Simulation summary

LiTaRuSi (space group F-43m) by DFT (PBEsol) (remark: without LO-TO splitting) => top optical phonon 472 cm⁻¹
HfW2N (space group P4/nmm) by DFT (PBEsol) (remark: without LO-TO splitting) => top optical phonon 587 cm⁻¹
CsAlTe2 (space group I4/mcm) by PET-MAD-S 1.6 (machine-learned potential) (remark: without LO-TO splitting) => top optical phonon 347 cm⁻¹
AsAt3 (space group R-3), under 1.5 GPa by HSE06+D3 (remark: without LO-TO splitting) => top optical phonon 190 cm⁻¹
Cu2CdHfSe2Te2 (space group Fmm2) by DFT (r2SCAN) (remark: without LO-TO splitting) => top optical phonon 228 cm⁻¹
MoRu2 (space group Cmcm) by MACE-MPA-0 (machine-learned potential) (remark: without LO-TO splitting) => top optical phonon 183 cm⁻¹
La2NiAs2 (space group I4/mmm) by DFT (LDA) (remark: without LO-TO splitting) => top optical phonon 360 cm⁻¹
Nb4Se5STe2 (space group P1) by r2SCAN+D3(BJ) (remark: without LO-TO splitting) => top optical phonon 345 cm⁻¹